Q: What does DFT (PBEsol) give for NbSn3Se8 (space group Cmmm) (at 1 GPa) (remark: doubtful: the cells may differ in a second way, such as a distortion that only some of them made, so their differences needn't come from the stated change)?
A: The density of electronic states g(E) within roughly 0.4 eV on either side of the Fermi level is 0.522 states/eV per atom.